When the Li–B complex (Li$_\text{i}$–B$_\text{Si}$) in alpha-quartz SiO$_2$ (defect charge of 0) is calculated with r2SCAN meta-GGA (remark: such values missed their lab check), the initial-state O 1s core-level binding-energy shift relative to the perfect crystal, averaged over 2 atoms 1.2 Å from the defect center is -0.48 eV, the initial-state O 1s core-level binding-energy shift relative to the perfect crystal, averaged over 2 atoms 2.3 Å from the defect center is -0.92 eV, the initial-state Si 2p core-level binding-energy shift relative to the perfect crystal, averaged over 2 atoms 2.8 Å from the defect center is -0.14 eV, the initial-state O 1s core-level binding-energy shift relative to the perfect crystal, averaged over 2 atoms 3.1 Å from the defect center is 0.78 eV, the ΔE$_B$(O 1s) w.r.t. perfect bulk (initial-state approx., 1 atom, 3.2 Å from defect center) is 0.13 eV and the initial-state Si 2p core-level binding energy shift relative to the pristine crystal, averaged over 2 atoms at 3.6 Å from the defect center (lower value of 2 inequivalent site types at that distance) is -0.35 eV.
We ran r2SCAN meta-GGA on F on O's site in anatase TiO2 (I41/amd) (charge +1) (remark: such values missed their lab check) and found that its initial-state O 1s core-level binding-energy shift relative to the perfect crystal, averaged over 2 atoms 2.5 Å from the defect center is 0.17 eV, its ΔE$_B$(O 1s) w.r.t. perfect bulk (initial-state approx., 1 atom, 2.7 Å from defect center) is 0.08 eV, its initial-state O 1s core-level binding-energy shift relative to the perfect crystal, averaged over 3 atoms 2.8 Å from the defect center is 0.07 eV, its initial-state O 1s core-level binding-energy shift relative to the perfect crystal, averaged over 2 atoms 3.0 Å from the defect center is 0.06 eV, its initial-state O 1s core-level binding-energy shift relative to the perfect crystal, averaged over 2 atoms 3.1 Å from the defect center is 0.09 eV and its initial-state O 1s core-level binding-energy shift relative to the perfect crystal, averaged over 2 atoms 3.6 Å from the defect center is 0.07 eV.
When Al on Si's site in HfSiO4 (I41/amd) (charge -1) is calculated with r2SCAN meta-GGA (remark: such values missed their lab check), the initial-state O 1s core-level binding-energy shift relative to the perfect crystal, averaged over 4 atoms 1.7 Å from the defect center is -1.10 eV, the initial-state O 1s core-level binding-energy shift relative to the perfect crystal, averaged over 4 atoms 3.3 Å from the defect center is -0.31 eV and the initial-state O 1s core-level binding-energy shift relative to the perfect crystal, averaged over 5 atoms 3.5 Å from the defect center is -0.28 eV.
We ran r2SCAN meta-GGA on Pt substituting for Ga (Pt$_\text{Ga}$) in InGaZnO$_4$ (P2/m) (row-ordered Ga/Zn, charge state +1) (remark: such values missed their lab check) and found that its initial-state ΔE$_B$(O 1s) w.r.t. perfect crystal (one atom at r = 2.0 Å from defect center, 4th highest value of 4 site types at this r) is 0.87 eV, its initial-state O 1s core-level binding-energy shift relative to the perfect crystal, averaged over 2 atoms 2.0 Å from the defect center (3rd highest value among 4 site types at that distance) is 0.98 eV, its O 1s BE(defective) − BE(pristine), initial state only, single atom, 2nd highest value of 4 kinds of site at 2.0 Å from the defect centre is 1.46 eV, its initial-state O 1s ΔBE referenced to the defect-free host (1 atom, distance to defect center 2.0 Å, algebraic maximum over 4 nonequivalent sites at that distance) is 1.73 eV and its ΔE$_B$(O 1s) w.r.t. perfect bulk (initial-state approx., 1 atom, 3.6 Å from defect center) is 0.38 eV.
We ran r2SCAN meta-GGA on the Si–C complex (Si$_\text{Hf}$–C$_\text{O}$) in monoclinic HfO$_2$ (P2$_1$/c) (q = -2, 4-fold coordinated O site, host O–Hf bond lengths 2.14–2.25 Å) (remark: such values missed their lab check) and found that its ΔE$_B$(O 1s) w.r.t. perfect bulk (initial-state approx., 1 atom, 2.1 Å from defect center) is 0.10 eV, its ΔE$_B$(O 1s) w.r.t. perfect bulk (initial-state approx., 1 atom, 2.3 Å from defect center) is 0.05 eV, its initial-state O 1s core-level binding-energy shift relative to the perfect crystal (single atom 2.6 Å from the defect center, lower value of the 2 inequivalent sites at that distance) is -1.01 eV, its initial-state O 1s core-level shift (CLS, binding-energy scale) from pristine bulk for one atom in the shell 2.6 Å from the defect center, higher in value of the shell's 2 site classes is 0.08 eV, its ΔE$_B$(O 1s) w.r.t. perfect bulk (initial-state approx., 1 atom, 2.7 Å from defect center) is -1.17 eV and its ΔE$_B$(O 1s) w.r.t. perfect bulk (initial-state approx., 1 atom, 3.1 Å from defect center) is -0.36 eV.
We ran r2SCAN meta-GGA on Al on Ga's site next to interstitial Ga in β-Ga2O3 (C2/m) (charge +3, on the Ga site with 4 O at 1.84 to 1.87 Å) (remark: such values missed their lab check) and found that its ΔE$_B$(O 1s) w.r.t. perfect bulk (initial-state approx., 1 atom, 1.3 Å from defect center) is 1.53 eV, its initial-state O 1s core-level binding-energy shift relative to the perfect crystal, averaged over 2 atoms 1.9 Å from the defect center is 0.52 eV, its ΔE$_B$(O 1s) w.r.t. perfect bulk (initial-state approx., 1 atom, 2.2 Å from defect center) is 1.19 eV, its initial-state O 1s core-level binding-energy shift relative to the perfect crystal (single atom 3.0 Å from the defect center, lower value of the 2 inequivalent sites at that distance) is 2.07 eV, its initial-state O 1s core-level shift (CLS, binding-energy scale) from pristine bulk for one atom in the shell 3.0 Å from the defect center, higher in value of the shell's 2 site classes is 2.13 eV and its initial-state O 1s core-level binding-energy shift relative to the perfect crystal, averaged over 2 atoms 3.1 Å from the defect center is 1.44 eV.
When Y on Zr's site next to interstitial H in HfZrO4 (Pc) (polar orthorhombic phase, Hf and Zr in alternate (001) planes, charge 0) is calculated with r2SCAN meta-GGA (remark: such values missed their lab check), the ΔE$_B$(O 1s) w.r.t. perfect bulk (initial-state approx., 1 atom, 3.1 Å from defect center) is -0.09 eV, the ΔE$_B$(O 1s) w.r.t. perfect bulk (initial-state approx., 1 atom, 3.2 Å from defect center) is -0.28 eV, the ΔE$_B$(O 1s) w.r.t. perfect bulk (initial-state approx., 1 atom, 3.3 Å from defect center) is -0.04 eV, the ΔE$_B$(O 1s) w.r.t. perfect bulk (initial-state approx., 1 atom, 3.4 Å from defect center) is -0.02 eV, the ΔE$_B$(O 1s) w.r.t. perfect bulk (initial-state approx., 1 atom, 3.7 Å from defect center) is -0.01 eV and the ΔE$_B$(O 1s) w.r.t. perfect bulk (initial-state approx., 1 atom, 4.9 Å from defect center) is 0.14 eV.
When the H–vacancy complex (H$_\text{i}$–V$_\text{O}$) in cuprite Cu$_2$O (defect charge of -1) is calculated with r2SCAN meta-GGA (remark: such values missed their lab check), the initial-state O 1s core-level binding-energy shift relative to the perfect crystal, averaged over 2 atoms 3.0 Å from the defect center is -0.76 eV, the initial-state O 1s core-level binding-energy shift relative to the perfect crystal, averaged over 2 atoms 3.2 Å from the defect center is -0.55 eV and the ΔE$_B$(O 1s) w.r.t. perfect bulk (initial-state approx., 1 atom, 3.5 Å from defect center) is -0.79 eV.
We ran r2SCAN meta-GGA on the F–As complex (F$_\text{O}$–As$_\text{Ge}$) in rutile GeO$_2$ (P4$_2$/mnm) (defect charge of 0) (remark: such values missed their lab check) and found that its ΔE$_B$(O 1s) w.r.t. perfect bulk (initial-state approx., 1 atom, 2.1 Å from defect center) is -0.49 eV, its ΔE$_B$(Ge 2p) w.r.t. perfect bulk (initial-state approx., 1 atom, 2.3 Å from defect center) is 0.13 eV, its initial-state O 1s core-level binding-energy shift relative to the perfect crystal, averaged over 2 atoms 2.3 Å from the defect center is -0.28 eV, its ΔE$_B$(O 1s) w.r.t. perfect bulk (initial-state approx., 1 atom, 2.5 Å from defect center) is -0.21 eV, its ΔE$_B$(Ge 2p) w.r.t. perfect bulk (initial-state approx., 1 atom, 2.6 Å from defect center) is 0.31 eV and its initial-state O 1s core-level binding-energy shift relative to the perfect crystal, averaged over 2 atoms 2.8 Å from the defect center is 0.24 eV.
We ran r2SCAN meta-GGA on the H–C complex (H$_\text{i}$–C$_\text{O}$) in alpha-Al$_2$O$_3$ (defect charge of +1) (remark: such values missed their lab check) and found that its ΔE$_B$(O 1s) w.r.t. perfect bulk (initial-state approx., 1 atom, 1.8 Å from defect center) is 2.03 eV, its initial-state O 1s core-level binding-energy shift relative to the perfect crystal, averaged over 2 atoms 2.3 Å from the defect center is 0.24 eV, its ΔE$_B$(O 1s) w.r.t. perfect bulk (initial-state approx., 1 atom, 2.5 Å from defect center) is 0.38 eV, its initial-state O 1s core-level binding-energy shift relative to the perfect crystal (single atom 2.7 Å from the defect center, lower value of the 2 inequivalent sites at that distance) is 0.24 eV, its initial-state O 1s core-level shift (CLS, binding-energy scale) from pristine bulk for one atom in the shell 2.7 Å from the defect center, higher in value of the shell's 2 site classes is 0.44 eV and its ΔE$_B$(O 1s) w.r.t. perfect bulk (initial-state approx., 1 atom, 2.8 Å from defect center) is 0.37 eV.
When Cl substituting for O (Cl$_\text{O}$) in baddeleyite (ZrO$_2$) (q = +1, 3-fold coordinated O site, host O–Zr bond lengths 2.05–2.16 Å) is calculated with r2SCAN meta-GGA (remark: such values missed their lab check), the ΔE$_B$(O 1s) w.r.t. perfect bulk (initial-state approx., 1 atom, 4.4 Å from defect center) is 0.50 eV and the ΔE$_B$(O 1s) w.r.t. perfect bulk (initial-state approx., 1 atom, 4.5 Å from defect center) is 0.32 eV.
When Si on Y's site next to interstitial O in cubic Y2O3 (Ia-3) (charge -1, on the Y site with 6 O at 2.25 to 2.33 Å) is calculated with r2SCAN meta-GGA (remark: such values missed their lab check), the initial-state O 1s core-level shift (CLS, binding-energy scale) from pristine bulk for one atom in the shell 3.5 Å from the defect center, higher in value of the shell's 2 site classes is -0.35 eV, the ΔE$_B$(O 1s) w.r.t. perfect bulk (initial-state approx., 1 atom, 3.6 Å from defect center) is -0.45 eV, the ΔE$_B$(O 1s) w.r.t. perfect bulk (initial-state approx., 1 atom, 3.7 Å from defect center) is -0.41 eV and the ΔE$_B$(O 1s) w.r.t. perfect bulk (initial-state approx., 1 atom, 3.8 Å from defect center) is -1.01 eV.
When Mg on Zn's site next to Mg on Zn's site in wurtzite ZnO (P63mc) (charge 0) is calculated with r2SCAN meta-GGA (remark: such values missed their lab check), the ΔE$_B$(O 1s) w.r.t. perfect bulk (initial-state approx., 1 atom, 1.1 Å from defect center) is -0.50 eV, the ΔE$_B$(O 1s) w.r.t. perfect bulk (initial-state approx., 1 atom, 2.1 Å from defect center) is -0.24 eV, the initial-state O 1s core-level binding-energy shift relative to the perfect crystal, averaged over 2 atoms 2.6 Å from the defect center is -0.25 eV, the initial-state O 1s core-level binding-energy shift relative to the perfect crystal, averaged over 2 atoms 3.1 Å from the defect center is -0.26 eV and the ΔE$_B$(O 1s) w.r.t. perfect bulk (initial-state approx., 1 atom, 3.4 Å from defect center) is -0.24 eV.
We ran r2SCAN meta-GGA on the H–F complex (H$_\text{i}$–F$_\text{i}$) in bixbyite In$_2$O$_3$ (Ia-3) (defect charge of 0) (remark: such values missed their lab check) and found that its ΔE$_B$(O 1s) w.r.t. perfect bulk (initial-state approx., 1 atom, 0.9 Å from defect center) is 0.70 eV, its ΔE$_B$(O 1s) w.r.t. perfect bulk (initial-state approx., 1 atom, 2.6 Å from defect center) is -0.11 eV, its ΔE$_B$(O 1s) w.r.t. perfect bulk (initial-state approx., 1 atom, 2.9 Å from defect center) is -0.08 eV, its ΔE$_B$(O 1s) w.r.t. perfect bulk (initial-state approx., 1 atom, 3.1 Å from defect center) is 0.25 eV, its ΔE$_B$(O 1s) w.r.t. perfect bulk (initial-state approx., 1 atom, 3.2 Å from defect center) is -0.32 eV and its ΔE$_B$(O 1s) w.r.t. perfect bulk (initial-state approx., 1 atom, 3.3 Å from defect center) is 0.37 eV.
We ran r2SCAN meta-GGA on a vacancy of Be in wurtzite BeO (P63mc) (charge -2) (remark: such values missed their lab check) and found that its initial-state O 1s core-level binding energy shift relative to the pristine crystal, averaged over 3 atoms at 1.8 Å from the defect center (lower value of 2 inequivalent site types at that distance) is -2.88 eV and its initial-state O 1s core-level shift (CLS, binding-energy scale) from pristine bulk for one atom in the shell 1.8 Å from the defect center, higher in value of the shell's 2 site classes is -2.79 eV.
We ran r2SCAN meta-GGA on a vacancy of Sn next to interstitial H in rutile SnO2 (P42/mnm) (charge -3) (remark: such values missed their lab check) and found that its ΔE$_B$(O 1s) w.r.t. perfect bulk (initial-state approx., 1 atom, 1.5 Å from defect center) is -0.55 eV, its initial-state O 1s core-level binding-energy shift relative to the perfect crystal (single atom 2.2 Å from the defect center, lower value of the 2 inequivalent sites at that distance) is -2.41 eV, its average initial-state O 1s core-level shift (CLS, binding-energy scale) from pristine bulk for 2 atoms in the shell 2.2 Å from the defect center, higher in value of the shell's 2 environments is -2.26 eV, its ΔE$_B$(O 1s) w.r.t. perfect bulk (initial-state approx., 1 atom, 2.3 Å from defect center) is -2.53 eV, its ΔE$_B$(O 1s) w.r.t. perfect bulk (initial-state approx., 1 atom, 2.8 Å from defect center) is -2.67 eV and its initial-state O 1s core-level binding-energy shift relative to the perfect crystal, averaged over 2 atoms 3.3 Å from the defect center is -0.90 eV.